Calculated properties

Formula	Space group	Functional	Spectral position E_X of the lowest singlet exciton based on the HSE06 minimum direct gap and the exciton binding energy [eV]
Ba2YTaO6	Fm-3m	derived from HSE06 and from the Bethe-Salpeter equation (on r2SCAN's bands)	4.30